DFT results

Q: What does r2SCAN+rVV10 give for Mo(C6H6)2 adsorbed on β-Si3N4(0001) with 6.0 NH2 and 6.0 NH per nm² (coverage 0.67 per nm², intact)?
A: The deformation energy of the surface is 0.01 eV, the adsorbate deformation energy is 0.01 eV, the interaction term of the adsorption energy, with adsorbate and surface in their deformed geometries is -0.63 eV and the non-local van der Waals contribution to the adsorption energy is -0.42 eV.

Q: What does r2SCAN+rVV10 give for BCl₃ on O-precovered Mo(110) (half monolayer, threefold hollows, 2×1 periodicity) (molecular adsorption, coverage 0.89 nm⁻²) (remark: at best metastable, as a reacted form is lower in r2SCAN+rVV10)?
A: The deformation energy of the surface is 0.01 eV, the adsorbate deformation energy is 0.02 eV, the interaction term of the adsorption energy, with adsorbate and surface in their deformed geometries is -0.56 eV, the non-local van der Waals contribution to the adsorption energy is -0.36 eV, the ΔZPE_ads is 0.01 eV and the largest harmonic wavenumber of the adsorbed species is 969 cm^-1.

Q: What does r2SCAN+rVV10 give for tBuOH adsorbed on α-cristobalite SiO2(101) with 4.9 single silanols per nm² (molecular adsorption, coverage 0.61 nm⁻²)?
A: The deformation energy of the surface is 0.29 eV, the adsorbate deformation energy is 0.02 eV, the interaction term of the adsorption energy, with adsorbate and surface in their deformed geometries is -1.28 eV and the non-local van der Waals contribution to the adsorption energy is -0.21 eV.

Task: estimate the r2SCAN+rVV10 result for Si(OEt)4 adsorbed on a free sheet of graphene (molecular adsorption, coverage 0.77 nm⁻²).
Answer: deformation energy of the surface 0.00 eV, adsorbate deformation energy 0.08 eV, interaction term of the adsorption energy, with adsorbate and surface in their deformed geometries -0.82 eV and non-local van der Waals contribution to the adsorption energy -0.55 eV

Q: What does r2SCAN+rVV10 give for CF4 adsorbed on bare rutile SnO2(110) (coverage 0.78 per nm², intact)?
A: The deformation energy of the surface is 0.01 eV, the adsorbate deformation energy is 0.03 eV, the interaction term of the adsorption energy, with adsorbate and surface in their deformed geometries is -0.51 eV, the non-local van der Waals contribution to the adsorption energy is -0.24 eV, the ΔZPE_ads is 0.02 eV and the largest harmonic wavenumber of the adsorbed species is 1307 cm^-1.

Task: estimate the r2SCAN+rVV10 result for XeF2 adsorbed on bare monoclinic ZrO2(-111) (coverage 0.75 per nm², intact) (remark: at best metastable, as a reacted form is lower in r2SCAN+rVV10).
Answer: deformation energy of the surface 0.10 eV, adsorbate deformation energy 0.09 eV, interaction term of the adsorption energy, with adsorbate and surface in their deformed geometries -1.09 eV, non-local van der Waals contribution to the adsorption energy -0.25 eV, ΔZPE_ads 0.02 eV and largest harmonic wavenumber of the adsorbed species 551 cm^-1

Q: What does r2SCAN+rVV10 give for 1,2,4-triazole adsorbed on TiN(111), with a full layer of NH in the places of the next N (molecular adsorption, coverage 1.08 nm⁻²) (remark: an idealized termination)?
A: The deformation energy of the surface is 0.11 eV, the adsorbate deformation energy is 0.02 eV, the interaction term of the adsorption energy, with adsorbate and surface in their deformed geometries is -0.68 eV and the non-local van der Waals contribution to the adsorption energy is -0.23 eV.

Task: estimate the r2SCAN+rVV10 result for N₂ on clean monoclinic HfO₂(1̄11) (molecular adsorption, coverage 0.76 nm⁻²).
Answer: deformation energy of the surface 0.02 eV, adsorbate deformation energy 0.00 eV, interaction term of the adsorption energy, with adsorbate and surface in their deformed geometries -0.42 eV, non-local van der Waals contribution to the adsorption energy -0.12 eV, ΔZPE_ads 0.04 eV and largest harmonic wavenumber of the adsorbed species 2435 cm^-1

Q: What does r2SCAN+rVV10 give for SiMe3(NEt2) adsorbed on Si0.5Ge0.5(100)-(2×1), with one H on each dimer atom (coverage 0.82 per nm², intact) (remark: one random arrangement of the alloy)?
A: The deformation energy of the surface is 0.00 eV, the adsorbate deformation energy is 0.00 eV, the interaction term of the adsorption energy, with adsorbate and surface in their deformed geometries is -0.56 eV and the non-local van der Waals contribution to the adsorption energy is -0.45 eV.

Q: What does r2SCAN+rVV10 give for N₂O on mono-H-terminated Si(100)-(2×1), both dimer atoms carrying one H each (molecular adsorption, coverage 0.85 nm⁻²) (remark: at best metastable, as a reacted form is lower in r2SCAN+rVV10)?
A: The deformation energy of the surface is 0.00 eV, the adsorbate deformation energy is 0.00 eV, the interaction term of the adsorption energy, with adsorbate and surface in their deformed geometries is -0.18 eV, the non-local van der Waals contribution to the adsorption energy is -0.12 eV, the ΔZPE_ads is 0.01 eV and the largest harmonic wavenumber of the adsorbed species is 2339 cm^-1.

Task: estimate the r2SCAN+rVV10 result for XeF₂ adsorbed on the bare a-InGaZnO₄ surface (a = amorphous) (molecular adsorption, coverage 0.86 nm⁻²) (remark: one small patch, and a learned potential made the glass; at best metastable, as a reacted form is lower in r2SCAN+rVV10).
Answer: deformation energy of the surface 0.11 eV, adsorbate deformation energy 0.06 eV, interaction term of the adsorption energy, with adsorbate and surface in their deformed geometries -1.26 eV, non-local van der Waals contribution to the adsorption energy -0.32 eV, ΔZPE_ads 0.02 eV and largest harmonic wavenumber of the adsorbed species 483 cm^-1

Task: estimate the r2SCAN+rVV10 result for pyrrole adsorbed on bare Cu(111) (molecular adsorption, coverage 1.14 nm⁻²).
Answer: deformation energy of the surface 0.05 eV, adsorbate deformation energy 0.04 eV, interaction term of the adsorption energy, with adsorbate and surface in their deformed geometries -0.98 eV and non-local van der Waals contribution to the adsorption energy -0.44 eV